Formula & System & Theory & Remark & Result \\
\hline
polar orthorhombic (Pca21) HfO2 with Y on 6.25% of the cation sites, Ce on 3.12% of the cation sites and compensating vacancies on 1.56% of the O sites & stress-free, one quasi-random Hf29Y2CeO63 cell & PBEsol & - & mean strain-clamped static permittivity, electronic plus ionic 23.1; clamped static relative permittivity along a (long axis) 20.5; ε_b at fixed strain (static) 24.7; ε_33^S (static, polar axis c) 23.9 \\
perovskite BaTiO3 with 1 Sr for Ba and 1 Hf for Ti in 8 formula units & one quasi-random cell, stress-free, space group R3m, pseudocubic axes a ≤ b ≤ c, single domain at 0 K and fixed strain & PBEsol & the same calculation in r2SCAN+rVV10 missed its lab check; the cell is polar, so this may be a frozen ferroelectric's response & average static dielectric constant 48.2; total (electronic + ionic) dielectric constant along a 48.2; static ε_r along b 48.2; c-axis static κ 48.2 \\
perovskite-type SrZrO3 co-doped on the Zr sublattice with 1 Al and 1 Nb per 8 formula units & lowest arrangement found, stress-free, space group P-1, pseudocubic axes a ≤ b ≤ c, single domain at 0 K and fixed strain & PBEsol & the same calculation in r2SCAN+rVV10 missed its lab check & average static dielectric constant 55.2; total (electronic + ionic) dielectric constant along a 50.8; static ε_r along b 57.8; c-axis static κ 57.1 \\
Sr4Ti3O10:Ca (Ruddlesden-Popper structure, 2 Ca in place of Sr per 2 f.u.) & lowest arrangement found, stress-free, space group Pc, the ideal Ruddlesden-Popper cell's axes a ≤ b, single domain at 0 K and fixed strain & LDA & the same calculation in r2SCAN+rVV10 missed its lab check; the Ruddlesden-Popper cell can't hold tilts that may lower it; the cell is polar, so this may be a frozen ferroelectric's response & average static dielectric constant 84.5; total (electronic + ionic) dielectric constant along a 109; static ε_r along b 109; c-axis static κ 35.0 \\
ZrO2:Tm (Pca2₁, 6.25% cation-site substitution, 1.56% of O sites vacant for charge balance) & stress-free, one quasi-random Zr30Tm2O63 cell & PBEsol & - & mean strain-clamped static permittivity, electronic plus ionic 26.3; clamped static relative permittivity along a (long axis) 22.3; ε_b at fixed strain (static) 28.1; ε_33^S (static, polar axis c) 28.6 \\
P21/c monoclinic HfO2 with cation-site Al (6.25%) and anion-site H (3.12%) & stress-free, one quasi-random Hf30Al2O62H2 cell & PBEsol & - & mean strain-clamped static permittivity, electronic plus ionic 17.9; smallest principal component of the clamped static dielectric tensor 14.9; intermediate principal clamped static permittivity ε^S 18.3; maximum principal static dielectric constant, strain-clamped 20.4 \\
anatase-type TiO2 containing 1 interstitial H and 1 Ti-site Er for every 16 formula units & lowest arrangement found, stress-free, space group Pm, the ideal anatase cell's axes a ≤ b, single domain at 0 K and fixed strain & PBEsol & the same calculation in r2SCAN+rVV10 missed its lab check & average static dielectric constant 48.8; total (electronic + ionic) dielectric constant along a 60.4; static ε_r along b 57.6; c-axis static κ 28.4 \\
BaTiO3 perovskite (1 In replacing Ti, 1 H interstitial, 8-f.u. cell) & lowest arrangement found, stress-free, space group P1, pseudocubic axes a ≤ b ≤ c, single domain at 0 K and fixed strain & LDA & the same calculation in r2SCAN+rVV10 missed its lab check; functionals disagree over twofold along one direction; the cell is polar, so this may be a frozen ferroelectric's response & average static dielectric constant 65.0; total (electronic + ionic) dielectric constant along a 113; static ε_r along b 52.0; c-axis static κ 30.5 \\
Al,Gd-codoped t-HfO2 (P42/nmc) with 6.25% Al and 6.25% Gd on the cation sublattice and 3.12% of O sites vacant for charge compensation & stress-free, one quasi-random Hf28Al2Gd2O62 cell & r2SCAN+rVV10 & this method missed its lab check; the tetragonal cell is distorted, and is tetragonal only on average & mean strain-clamped static permittivity, electronic plus ionic 25.8; smallest principal component of the clamped static dielectric tensor 22.4; intermediate principal clamped static permittivity ε^S 23.8; maximum principal static dielectric constant, strain-clamped 31.1 \\
P21/c monoclinic ZrO2 with cation-site Sc (3.12%) and anion-site H (1.56%) & stress-free, one quasi-random Zr31ScO63H cell & r2SCAN+rVV10 & - & mean strain-clamped static permittivity, electronic plus ionic 19.4; smallest principal component of the clamped static dielectric tensor 16.0; intermediate principal clamped static permittivity ε^S 20.4; maximum principal static dielectric constant, strain-clamped 21.9 \\
Sr-doped polar orthorhombic (Pca2_1) HfO2 with Sr on 3.12% of cation sites, compensating vacancies on 1.56% and uncompensated vacancies on 3.12% of the O sites & stress-free, one quasi-random Hf31SrO61 cell & PBEsol & not checked against measurements & mean strain-clamped static permittivity, electronic plus ionic 22.7; average high-frequency dielectric constant ε_∞ 5.48; clamped static relative permittivity along a (long axis) 20.4; ε_b at fixed strain (static) 24.2; ε_33^S (static, polar axis c) 23.6 \\
tetragonal (P42/nmc) ZrO2:Sc with Sc at a cation-site fraction of 12.5% and compensating V_O at an O-site fraction of 3.12% & clamped to the polar phase's (111) plane at +2% biaxial strain, in its own lowest orientation, one quasi-random Zr28Sc4O62 cell & r2SCAN & the same calculation in r2SCAN+rVV10 missed its lab check; the tetragonal cell is distorted, and is tetragonal only on average & mean strain-clamped static permittivity, electronic plus ionic 31.3; out-of-plane static permittivity at fixed strain, fourfold axis about 55° from the film normal 25.8; smallest principal component of the clamped static dielectric tensor 20.9; intermediate principal clamped static permittivity ε^S 31.8; maximum principal static dielectric constant, strain-clamped 41.1 \\
monoclinic (P21/c) Hf0.75Zr0.25O2 with Sc on 12.5% of the cation sites and compensating vacancies on 3.12% of the O sites & stress-free, one quasi-random Hf21Zr7Sc4O62 cell & r2SCAN & - & mean strain-clamped static permittivity, electronic plus ionic 17.7; smallest principal component of the clamped static dielectric tensor 15.2; intermediate principal clamped static permittivity ε^S 18.5; maximum principal static dielectric constant, strain-clamped 19.4 \\
perovskite KTaO3 with 4 Na for K in 8 formula units & one quasi-random cell, stress-free, space group Pmmm, pseudocubic axes a ≤ b ≤ c, single domain at 0 K and fixed strain & PBEsol & the same calculation in r2SCAN+rVV10 missed its lab check; a very soft mode makes the permittivity uncertain along one axis; functionals give different space groups; the soft mode is very sensitive to the pseudopotentials & average static dielectric constant 620; total (electronic + ionic) dielectric constant along a 435; static ε_r along b 810; c-axis static κ 610 \\
polar orthorhombic (Pca21) Hf0.5Zr0.5O2 with La on 6.25% of the cation sites and W on 3.12% of the cation sites & stress-free, one quasi-random Zr15Hf14La2WO64 cell & HSE06 & - & mean strain-clamped static permittivity, electronic plus ionic 26.1; clamped static relative permittivity along a (long axis) 21.4; ε_b at fixed strain (static) 29.1; ε_33^S (static, polar axis c) 27.8 \\
polar o-ZrO2 with 6.25% of the cations replaced by Sn & (111) film at -2% biaxial strain, one quasi-random Zr30Sn2O64 cell & r2SCAN & not checked against measurements & mean strain-clamped static permittivity, electronic plus ionic 24.1; ε_zz^S (static, z along the film normal) 25.2; average high-frequency dielectric constant ε_∞ 5.02; clamped static relative permittivity along a (long axis) 20.5; ε_b at fixed strain (static) 25.1; ε_33^S (static, polar axis c) 26.8 \\
Sr-site-substituted SrZrO3 in the perovskite structure (1 Zn per 8 f.u.) & stress-free, space group Pm, pseudocubic axes a ≤ b ≤ c, single domain at 0 K and fixed strain & PBEsol & the same calculation in r2SCAN+rVV10 missed its lab check; the cell is polar, so this may be a frozen ferroelectric's response; its force constants are noisier than usual & average static dielectric constant 32.5; total (electronic + ionic) dielectric constant along a 33.2; static ε_r along b 33.1; c-axis static κ 31.1 \\
CaTiO3 perovskite with 2 Bi on Ca sites and 1 calcium vacancy per 8 f.u. & lowest arrangement found, stress-free, space group Pm, pseudocubic axes a ≤ b ≤ c, single domain at 0 K and fixed strain & PBEsol & the same calculation in r2SCAN+rVV10 missed its lab check; the perovskite cell's tilts and polarity may come from its cation order; the cell is polar, so this may be a frozen ferroelectric's response; r2SCAN+rVV10 overestimates undoped CaTiO3's permittivity & average static dielectric constant 202; total (electronic + ionic) dielectric constant along a 223; static ε_r along b 276; c-axis static κ 106 \\
N,F-codoped monoclinic Hf0.5Zr0.5O2 (P21/c) with N on 3.12% and F on 3.12% of anion sites & stress-free, one quasi-random Hf16Zr16O60N2F2 cell & r2SCAN+rVV10 & - & mean strain-clamped static permittivity, electronic plus ionic 18.2; smallest principal component of the clamped static dielectric tensor 15.3; intermediate principal clamped static permittivity ε^S 19.1; maximum principal static dielectric constant, strain-clamped 20.1 \\
polar orthorhombic (Pca21) HfO2 with Sc on 3.12% of the cation sites and V on 3.12% of the cation sites & stress-free, one quasi-random Hf30ScVO64 cell & r2SCAN+rVV10 & - & mean strain-clamped static permittivity, electronic plus ionic 23.7; clamped static relative permittivity along a (long axis) 21.7; ε_b at fixed strain (static) 24.9; ε_33^S (static, polar axis c) 24.4 \\
polar o-Hf0.25Zr0.75O2 with 3.12% of the cations replaced by Ti & stress-free, one quasi-random Zr24Hf7TiO64 cell & LDA & - & mean strain-clamped static permittivity, electronic plus ionic 24.7; clamped static relative permittivity along a (long axis) 21.5; ε_b at fixed strain (static) 27.2; ε_33^S (static, polar axis c) 25.3 \\
P42/nmc-phase ZrO2 whose cation sites are 3.12% Y and whose anion sites are 1.56% H & stress-free, one quasi-random Zr31YO63H cell & LDA & the same calculation in r2SCAN+rVV10 missed its lab check & mean strain-clamped static permittivity, electronic plus ionic 39.4; smallest principal component of the clamped static dielectric tensor 20.5; intermediate principal clamped static permittivity ε^S 48.4; maximum principal static dielectric constant, strain-clamped 49.2 \\
polar Pca2₁ ZrO2 with anion-site C at 3.12% and charge-compensating O vacancies at 3.12% of the O sites & stress-free, Zr32C2O60 cell & LDA & - & mean strain-clamped static permittivity, electronic plus ionic 27.1; clamped static relative permittivity along a (long axis) 22.4; ε_b at fixed strain (static) 28.1; ε_33^S (static, polar axis c) 30.7 \\
BaZrO3 (perovskite) with vacancy concentrations of 1/8 V_Zr and 2/8 V_O per formula unit & lowest arrangement found, stress-free, space group Pm, pseudocubic axes a ≤ b ≤ c, single domain at 0 K and fixed strain & PBEsol & the same calculation in r2SCAN+rVV10 missed its lab check; the cell is polar, so this may be a frozen ferroelectric's response; its symmetry isn't settled & average static dielectric constant 62.9; total (electronic + ionic) dielectric constant along a 74.7; static ε_r along b 71.5; c-axis static κ 42.5 \\
La/Na co-substituted Sr5Ti4O13 (Ruddlesden-Popper phase, 2 La and 2 Na replacing Sr in 2 f.u.) & lowest arrangement found, stress-free, space group Cc, the ideal Ruddlesden-Popper cell's axes a ≤ b, single domain at 0 K and fixed strain & PBEsol & the same calculation in r2SCAN+rVV10 missed its lab check; the cell is polar, so this may be a frozen ferroelectric's response; its symmetry isn't settled & average static dielectric constant 115; total (electronic + ionic) dielectric constant along a 160; static ε_r along b 160; c-axis static κ 26.1 \\